Calculations on Ta2NbSe6H3 (Cm, #8) with r²SCAN+rVV10 (remark: doubtful: it includes the strain energy of another functional's geometry) yield an excess enthalpy over a mechanical mixture of R3m TaSe2H and R3m NbSe2H of -0.632 meV per atom.